Computed values

formula, space group, theory, result
tetragonal Pd9InAl2, P4/mmm, r²SCAN, EFG Vzz (In) 1.57 ×10²¹ V/m²; In-site field-gradient asymmetry parameter 0.00; magnitude of e²qQ/h at the In site 29.3 MHz; highest In NQR frequency 4.88 MHz; EFG Vzz (Al) -0.13 ×10²¹ V/m²; Al-site field-gradient asymmetry parameter 0.00
hexagonal Pd2ZrGa, P6_3/mmc, r²SCAN, cell volume per atom 17.1 Å^3/atom